Simulation summary

When a neutral vacant titanium site in TiZr$_2$N$_3$ (I4/mmm) (30 atoms per supercell) is calculated with DFT-PBE, the near-Fermi-level density of states (DOS, window half-width ≈ 0.4 eV) is 0.294 states/eV per atom.
We ran DFT-PBEsol on a Zr$_4$HfN$_5$(001) slab (I4/m) (4.5 Å thick film) and found that its workfunction is 2.77 eV.
We ran rVV10 on Cl substituting for S in Sn2SSe (Pmn21) (1 in 8) and found that its substitutional energy is -0.09 eV.
When a ZrCs$_2$PAs(100) slab (Immm) (5.2 Å thick film) is calculated with DFT-PBE, the surface formation energy is 0.18 J/m².